First-principles data

| formula | symmetry | functional | enthalpy of mixing ΔH_mix from the R3 end members NaCa2InBr6 and NaCd2InBr6 [meV per atom] |
|---|---|---|---|
| NaCaCdInBr6 | R3 | r2SCANh | 4.103 |